Computed values

Calculations on Ag3GaSe4Sr [P1] with r²SCAN yield a density ρ of 5.80 g/cm^3, a ΔE vs. competing phases of 63 meV atom⁻¹ and a cohesive energy of 3.35 eV per atom.

With PBEsol, we obtain for CoN2 (cobalt dinitride) [Pa-3] a density ρ of 6.35 g/cm^3, a ΔE vs. competing phases of 145 meV atom⁻¹ and a DOS at EF of 0.57 per eV per atom.

Calculations on CoSbPO6 [P312] with r2SCAN+U+rVV10 yield a density ρ of 5.64 g/cm^3 and a ΔE vs. competing phases of 198 meV atom⁻¹.

Calculations on InPS2Si [P6_3mc] with r2SCAN+rVV10 yield a density ρ of 3.31 g/cm^3, a ΔE vs. competing phases of 64 meV atom⁻¹ and a cohesive energy of 3.96 eV per atom.

Calculations on Ba2HfNbTe6 [P2_1/m] with r²SCAN yield a density ρ of 6.53 g/cm^3, a ΔE vs. competing phases of 72 meV atom⁻¹, a cohesive energy of 4.29 eV per atom and a DOS at EF of 0.22 per eV per atom.

With r²SCAN, we obtain for CaO2Si [P2_1/m] a density ρ of 2.78 g/cm^3, a ΔE vs. competing phases of 161 meV atom⁻¹ and a cohesive energy of 5.86 eV per atom.

Calculations on Ba2Fe3O7 [I-4] with r²SCAN yield a density ρ of 4.00 g/cm^3, a ΔE vs. competing phases of 121 meV atom⁻¹ and a cohesive energy of 5.26 eV per atom.

Calculations on Cs2PtI6 (cesium hexaiodoplatinate(IV)) [Fm-3m] with r2SCAN+rVV10 yield a density ρ of 5.58 g/cm^3, a ΔE vs. competing phases of -77 meV atom⁻¹ and a cohesive energy of 2.79 eV per atom.

With r2SCAN+rVV10, we obtain for Mo2O7W [P2_1/c] a density ρ of 7.17 g/cm^3, a ΔE vs. competing phases of 47 meV atom⁻¹, a cohesive energy of 6.21 eV per atom and a DOS at EF of 0.16 per eV per atom.

With r2SCAN+U, we obtain for AlO5RuV [P2_1/c] a density ρ of 5.56 g/cm^3, a ΔE vs. competing phases of 80 meV atom⁻¹ and a DOS at EF of 0.09 per eV per atom.

Calculations on CaIr3 [P3m1] with r²SCAN yield a density ρ of 15.03 g/cm^3, a ΔE vs. competing phases of 45 meV atom⁻¹ and a DOS at EF of 0.80 per eV per atom.

With r²SCAN, we obtain for Ni3Sn4Ti4 [P-43m] a density ρ of 6.97 g/cm^3, a ΔE vs. competing phases of 115 meV atom⁻¹, a cohesive energy of 4.58 eV per atom and a DOS at EF of 0.12 per eV per atom.

With r2SCAN+rVV10, we obtain for NbSe (niobium monoselenide) [Pmc2_1] a density ρ of 7.25 g/cm^3, a ΔE vs. competing phases of 33 meV atom⁻¹, a cohesive energy of 5.62 eV per atom and a DOS at EF of 0.63 per eV per atom.

Calculations on BeHgO2 [Cccm] with r2SCAN+rVV10 yield a density ρ of 6.19 g/cm^3, a ΔE vs. competing phases of 221 meV atom⁻¹ and a cohesive energy of 4.10 eV per atom.

With r2SCAN+rVV10, we obtain for MgS6Sc2Ta [C2/m] a density ρ of 4.01 g/cm^3, a ΔE vs. competing phases of 37 meV atom⁻¹, a cohesive energy of 5.48 eV per atom and a DOS at EF of 0.19 per eV per atom.

Calculations on CrCu8O4Ti15 [R-3m] with r²SCAN yield a density ρ of 6.08 g/cm^3, a ΔE vs. competing phases of 20 meV atom⁻¹, a cohesive energy of 5.09 eV per atom and a DOS at EF of 0.54 per eV per atom.

With r2SCAN+rVV10, we obtain for N4OSr8 [F-43m] a density ρ of 3.97 g/cm^3, a ΔE vs. competing phases of 62 meV atom⁻¹ and a cohesive energy of 3.91 eV per atom.

Calculations on Co5P2Si [P4/nmm] with r2SCAN+rVV10 yield a density ρ of 7.36 g/cm^3, a ΔE vs. competing phases of 51 meV atom⁻¹, a cohesive energy of 5.03 eV per atom and a DOS at EF of 0.39 per eV per atom.

With r²SCAN, we obtain for Ba3P3Ru [P4/nmm] a density ρ of 4.58 g/cm^3, a ΔE vs. competing phases of 315 meV atom⁻¹ and a cohesive energy of 4.11 eV per atom.

With r2SCAN+rVV10, we obtain for AuO6SbZn2 [P2_1/c] a density ρ of 7.75 g/cm^3, a ΔE vs. competing phases of 59 meV atom⁻¹ and a cohesive energy of 3.96 eV per atom.

With r²SCAN, we obtain for CrRuSiTi [F-43m] a density ρ of 7.22 g/cm^3, a ΔE vs. competing phases of 119 meV atom⁻¹, a cohesive energy of 5.36 eV per atom and a DOS at EF of 0.92 per eV per atom.

Calculations on AgO2Ti [C2/m] with r2SCAN+U yield a density ρ of 5.99 g/cm^3, a ΔE vs. competing phases of 69 meV atom⁻¹ and a DOS at EF of 0.12 per eV per atom.

With r2SCAN+rVV10, we obtain for InPb2SbTe4 [R-3m] a density ρ of 7.27 g/cm^3, a ΔE vs. competing phases of 72 meV atom⁻¹, a cohesive energy of 3.03 eV per atom and a DOS at EF of 0.04 per eV per atom.

Calculations on Ag3Co3Y [P2_1/m] with r²SCAN yield a density ρ of 8.61 g/cm^3, a ΔE vs. competing phases of 69 meV atom⁻¹, a cohesive energy of 3.92 eV per atom and a DOS at EF of 0.56 per eV per atom.

With r2SCAN+rVV10, we obtain for HfO7Ta2 [C2/c] a density ρ of 8.99 g/cm^3, a ΔE vs. competing phases of 16 meV atom⁻¹ and a cohesive energy of 7.67 eV per atom.

With r²SCAN, we obtain for O6PtSi2 [C2] a density ρ of 5.18 g/cm^3, a ΔE vs. competing phases of 87 meV atom⁻¹ and a cohesive energy of 5.70 eV per atom.

With r²SCAN, we obtain for In2AlO4 [Cmcm] a density ρ of 5.53 g/cm^3, a ΔE vs. competing phases of 163 meV atom⁻¹ and a cohesive energy of 4.94 eV per atom.

With r²SCAN, we obtain for Se4Sr2Zr [Cmmm] a density ρ of 4.29 g/cm^3 and a cohesive energy of 4.77 eV per atom.

With r²SCAN, we obtain for CrDyGeO5 [C2/c] a density ρ of 6.55 g/cm^3 and a ΔE vs. competing phases of 75 meV atom⁻¹.

Calculations on Cu2O3Tc [P6_3/mcm] with r2SCAN+U yield a density ρ of 6.21 g/cm^3 and a ΔE vs. competing phases of 86 meV atom⁻¹.

Calculations on Hf2TaC [P4/nmm] with r²SCAN yield a density ρ of 13.87 g/cm^3, a ΔE vs. competing phases of 65 meV atom⁻¹, a cohesive energy of 7.59 eV per atom and a DOS at EF of 0.68 per eV per atom.

Calculations on ordered Hg0.5Zn0.5O [R-3m] with r²SCAN yield a density ρ of 9.20 g/cm^3, a ΔE vs. competing phases of 58 meV atom⁻¹ and a cohesive energy of 2.87 eV per atom.